Calculated properties

## monoclinic Al2O3 [C2/m, No. 12], diffusion of interstitial manganese, θ-phase, q = +2, unpaired electrons: 5
r2SCAN results
E_mig along [0 1 0]: 0.87 eV
upper bound to the energy barrier for 2D migration in the (2 0 -1) plane: 1.70 eV
3D migration energy Em (upper bound): 2.00 eV

## monoclinic ZnGaInO4 [P2/m, No. 10], diffusion of interstitial chromium, ordered crystalline, q = +3, unpaired electrons: 3
r2SCAN results
remark: r2SCAN's barrier changed by +0.41 eV from the smaller supercell to the larger, so it may not be converged in the cell's size
E_mig along [0 1 0]: 1.25 eV

## tetragonal MoTaN [P4/nmm, No. 129], migration of the nitrogen vacancy, path: the easiest
r2SCAN on a learned potential's paths results
migration energy: 3.13 eV

## hexagonal MoS2 [P63/mmc, No. 194], diffusion of interstitial iron, bulk 2H, q = 0, unpaired electrons: 2
HSE06 results
remark: By the program's test, r2SCAN's top is a crossing of two electronic states, and not a smooth saddle; In r2SCAN, at the highest saddle, 1.0 electrons are in levels that lie above the host's conduction edge or under 0.15 eV below it, so they may be the host's, and the defect may not hold this charge there
migration energy in the (0 0 1) plane: 0.41 eV

## ZnSe, diffusion of interstitial manganese, q = +1, unpaired electrons: 4
RPA+ on r2SCAN's orbitals results
remark: this method missed its lab check
barrier to long-range migration in 3D: 0.36 eV

## In4SbAs3 [P-43m], In migration by the interstitial mechanism, path: the easiest
r2SCAN+rVV10 on a learned potential's paths results
migration energy: 0.50 eV

## AlN, diffusion of interstitial phosphorus, q = -1
RPA+ on HSE06's orbitals results
remark: this method missed its lab check
barrier to long-range migration in 3D: 1.48 eV

## hexagonal TaN [P-6m2, No. 187], oxygen–vacancy pair moving on the nitrogen sublattice, WC-type
r2SCAN results
migration energy in the (0 0 1) plane: 3.95 eV
highest solute-jump saddle-point energy Esp: 3.17 eV
3D migration energy Em (upper bound): 6.30 eV

## tetragonal TiO2 [P42/mnm, No. 136], diffusion of interstitial copper, rutile, q = +1
HSE06 results
E_mig along [0 0 1]: 0.08 eV

## BAs, diffusion of interstitial hydrogen, zinc-blende, q = -1
RPA+ on HSE06's orbitals results
remark: this method missed its lab check
barrier to long-range migration in 3D: 1.11 eV

## Ge, C migration by the interstitial mechanism, diamond-cubic, charge 0, unpaired electrons: 2
RPA+ on HSE06's orbitals results
remark: The program warned of gap_may_close
barrier to long-range migration in 3D: 0.53 eV

## cubic In2O3 [Ia-3, No. 206], diffusion of interstitial molybdenum, bixbyite, q = +6
HSE06 results
remark: r2SCAN's barrier changed by -0.56 eV from the smaller supercell to the larger, so it may not be converged in the cell's size; In r2SCAN another form that isn't compact lies up to 0.7 eV below the one that the barrier counts from; The lowest form's or the saddle's largest moves, in the smaller cell and then in HSE06, add up to over 0.8 Å, so HSE06's value is less sure
E_mig for 3D diffusion: 2.20 eV

## cubic SiC [F-43m, No. 216], tin–vacancy pair moving on the silicon sublattice, 3C, q = +1, unpaired electrons: 1
r2SCAN results
E_mig for 3D diffusion: 7.26 eV
highest solute-jump saddle-point energy Esp: 6.07 eV

## cubic BaSnO3 [Pm-3m], Ba migration by the vacancy mechanism, charge: 2, path: the easiest
HSE06 on a learned potential's paths results
migration energy: 4.50 eV

## ZnS [F-43m], Mo migration by the interstitial mechanism, zinc-blende, charge +3, unpaired electrons: 3
r2SCAN results
E_mig for 3D diffusion: 1.27 eV

## trigonal GeO2 [P3121, No. 152], diffusion of interstitial carbon, α-quartz, q = +4
r2SCAN results
remark: r2SCAN's barrier changed by +0.40 eV from the smaller supercell to the larger, so it may not be converged in the cell's size; In r2SCAN a form with the displaced host atom further from the guest, or the host further rearranged, lies up to 0.3 eV below the lowest compact form
E_mig for 3D diffusion: 1.51 eV

## Cu2O [Pn-3m], Ni migration by the interstitial mechanism, cuprite, charge 0
HSE06 results
remark: At the highest saddle the closed shell isn't the lowest electronic state
E_mig for 3D diffusion: 0.75 eV

## ZnTe, diffusion of interstitial hafnium, q = +2
r2SCAN results
remark: this method missed its lab check
barrier to long-range migration in 3D: 0.93 eV

## GaN [P63mc], Hf migration by the interstitial mechanism, wurtzite, charge +4
HSE06 results
remark: In r2SCAN a form with the displaced host atom further from the guest, or the host further rearranged, lies up to 0.2 eV below the lowest compact form
migration energy in the (0 0 1) plane: 1.70 eV

## cubic Fe3Ge [Pm-3m, No. 221], diffusion of interstitial iron, path: the easiest
r2SCAN on a learned potential's paths results
migration energy: 0.40 eV

## kesterite ZnCu2GeS4, diffusion of interstitial copper, ion charge: 1, path: the easiest
r2SCAN on a learned potential's paths results
migration energy: 0.09 eV

## monoclinic WMgCa2O6 [P21/c, No. 14], diffusion of interstitial magnesium, ion charge: 2, path: the easiest
HSE06 on a learned potential's paths results
migration energy: 1.00 eV

## GaP, Pd migration by the interstitial mechanism, zinc-blende, charge 0
RPA+ on r2SCAN's orbitals results
barrier to long-range migration in 3D: 0.38 eV

## ZnO, diffusion of interstitial ruthenium, q = +2
r2SCAN results
remark: At the highest saddle the closed shell isn't the lowest electronic state; If the spin changes on the way, to 4 unpaired electrons, the barrier in r2SCAN in the smaller cell could be as low as 1.13 eV; If the spin changes on the way, to 2 unpaired electrons, the barrier in r2SCAN could be as low as 1.01 eV; If the spin changes on the way, to 2 unpaired electrons, the barrier in HSE06 could be as low as 1.35 eV
migration energy in the (0 0 1) plane: 1.74 eV
3D migration energy Em (upper bound): 1.87 eV

## GaAs [F-43m], Fe migration by the vacancy mechanism, zinc-blende, on Ga's site, paired with a vacancy of Ga, charge -3, unpaired electrons: 5
HSE06 results
E_mig for 3D diffusion: 2.01 eV

## SiO2, diffusion of interstitial zinc, α-quartz, q = +2
RPA+ on HSE06's orbitals results
remark: this method missed its lab check
migration energy Em parallel to [0 0 1]: 0.12 eV

## monoclinic ZrHfO4 [Pc, No. 7], diffusion of interstitial gold, ordered ferroelectric, q = +3
HSE06 results
remark: r2SCAN's barrier changed by +0.33 eV from the smaller supercell to the larger, so it may not be converged in the cell's size
E_mig along [1 0 0]: 2.33 eV

## Mo [Im-3m], Sn migration by the vacancy mechanism, bcc, on Mo's site, paired with a vacancy of Mo
r2SCAN results
E_mig for 3D diffusion: 1.83 eV
highest solute-jump saddle-point energy Esp: 0.60 eV
Arrhenius activation energy for diffusion: 4.20 eV
vacancy formation energy E_f: 3.07 eV
E_bind of the vacancy-impurity complex (attractive if > 0): 0.70 eV

## Si2N2O, diffusion of interstitial copper, orthorhombic, q = 0, unpaired electrons: 1
RPA+ on r2SCAN's orbitals results
remark: The program warned of lost_moment; this method missed its lab check
migration energy Em parallel to [0 0 1]: 0.26 eV

## tetragonal HfSiO4 [I41/amd, No. 141], diffusion of interstitial cobalt, zircon-type, q = +1, unpaired electrons: 2
HSE06 results
remark: By the program's test, r2SCAN's top is a crossing of two electronic states, and not a smooth saddle
E_mig along [0 0 1]: 0.60 eV

## rhombohedral AlGaO3 [R32, No. 155], migration of the oxygen vacancy, ion charge: -2, path: the easiest
r2SCAN on a learned potential's paths results
migration energy: 1.60 eV

## trigonal La2O3 [P-3m1, No. 164], carbon–vacancy pair moving on the oxygen sublattice, hexagonal, q = 0
HSE06 results
migration energy in the (0 0 1) plane: 0.95 eV
highest solute-jump saddle-point energy Esp: 1.10 eV